- gas-phase electron-impact dissociative ionization MoOBr₄ + e⁻ → O⁺ + MoBr₄ + 2e⁻: ωB97M-V//ωB97X-D3(BJ) (remark: not checked against measurements) 0 K thermochemical threshold energy 18.02 eV
- Si4O5N2 on Si(001), Si dangling bond (backed by three Si, a model of the Pb1 centre) near the interface, 1.1 Å into the Si from interface 2: HISS (remark: one site in one model; the same calculation in HSE06 failed its lab check) spacing of the (q/q−1) and (q+1/q) charge transition levels, U_eff = ε(q/q−1) − ε(q+1/q), at q = 0 1.25 eV